Calculated properties

| Crystal | Space group | System | Functional | Remark | Result |
|---|---|---|---|---|---|
| LaAu2SbAs | P4/nmm | on the lattice of LaPd2SbAs | DFT-HSE06 | doubtful | density of states within about 0.2 eV of the Fermi level 0.186 states/eV per atom |
| Zr5MoSi4 | P4/m | - | SCAN | - | reflectance at 589 nm 51.55 %; refractive index at 589 nm 3.412; extinction coefficient at 589 nm 2.950; refractive index at 193 nm 2.141; extinction coefficient at 193 nm 2.416 |
| CuAgIrBr$_{6}$ | R3, #146 | -2.4% biaxial strain in the (0001) plane | rVV10 | - | volume 25.1 Å³/atom |
| AgBGeS$_{4}$ | I-4, #82 | - | vdW-DF2 | - | onset of strong absorption (10 per μm) 1.718 eV; reflectance at 589 nm 33.58 %; refractive index at 589 nm 3.216; extinction coefficient at 589 nm 1.263; refractive index at 193 nm 2.054; extinction coefficient at 193 nm 1.655 |
| LiNbRhTl | F-43m, #216 | - | BLYP | - | volume 17.2 Å³/atom |
| Hf$_{5}$Fe$_{4}$Au | P4/mmm, #123 | - | MACE-MPA-0 (machine-learned potential) | - | shear modulus (Hill average) 58.84 GPa; Young's modulus (Hill average) 154.7 GPa; elastic constant C11 242.8 GPa; elastic constant C12 70.81 GPa; elastic constant C13 102.1 GPa; elastic constant C33 215.6 GPa |
| Al8PAs3Sb4 | C2 | - | mBJ+SOC | - | hole mass (harmonic mean over directions) 0.300 m_e |
| SrC$_{2}$-II | - | - | DFT-r2SCAN | - | elastic Debye temperature 279.5 K |
| Ba$_{3}$CaAg$_{4}$Se$_{2}$Te$_{2}$F$_{4}$ | I4mm, #107 | +2.4% biaxial strain in the (001) plane | SCAN+rVV10 | - | energy relative to the unstrained cell 4.237 meV/atom; mean in-plane stress, positive in tension 1.225 GPa |
| PtMoSe$_{4}$ | C2/m, #12 | - | r²SCAN+rVV10 | - | formation energy -0.33 eV/atom |
| Hf$_{3}$Nb$_{3}$Ru$_{4}$Ir$_{2}$ | P4/mmm, #123 | - | SevenNet-l3i5 (machine-learned potential) | without LO-TO splitting | highest zone-center phonon frequency 152 cm-1 |
| C6Cl4O2 | P21/c | +3% biaxial strain in the (001) plane | r²SCAN+D3(BJ) | - | calculated smallest direct gap 1.650 eV |